HfZrTiNi4As4 (space group Pm) | r²SCAN | mean As–neighbor distance (4 nearest neighbors): 2.407 Å
InGa5Sb3BiAs2 (space group Pm) | r²SCAN | mean As–neighbor distance (4 nearest neighbors): 2.519 Å | mean Bi–neighbor distance (4 nearest neighbors): 2.724 Å
Ga$_6$As$_5$Sb (space group Cm, no. 8) | HSE | mean As–neighbor distance (4 nearest neighbors): 2.483 Å
ordered In$_{0.375}$Ga$_{0.125}$Al$_{0.5}$As (space group Pm, no. 6) | HSE | mean As–neighbor distance (4 nearest neighbors): 2.528 Å
Ga2Al10AsP7Sb4 (space group Cm) | GGA-PBEsol | mean As–neighbor distance (4 nearest neighbors): 2.475 Å | mean P–neighbor distance (4 nearest neighbors): 2.416 Å
Ba$_3$NiRu$_2$Ir$_3$Sb$_4$As$_2$ (space group C2, no. 5) | r²SCAN | mean As–neighbor distance (4 nearest neighbors): 2.421 Å | mean Sb–neighbor distance (4 nearest neighbors): 2.591 Å
In5SnSb2AsTe (space group P1) | r²SCAN | mean As–neighbor distance (4 nearest neighbors): 2.671 Å
Fe$_4$AsP$_3$Se$_4$ (space group P1, no. 1) | HSE | mean As–neighbor distance (4 nearest neighbors): 2.361 Å